Computed values

- gaseous SnF4(SMe2), name: (dimethyl sulfide)tetrafluorotin: G0W0@ωB97X-D3(BJ)//ωB97X-D3(BJ) (remark: not checked against measurements) IE of occupied level 8, numbered from the top with degenerate levels merged 15.7 eV, IE of occupied level 9, numbered from the top with degenerate levels merged 15.9 eV, IE of occupied level 10, numbered from the top with degenerate levels merged 16.0 eV, IE of occupied level 11, numbered from the top with degenerate levels merged 16.3 eV, IE of occupied level 12, numbered from the top with degenerate levels merged 16.8 eV, IE of occupied level 13, numbered from the top with degenerate levels merged 17.0 eV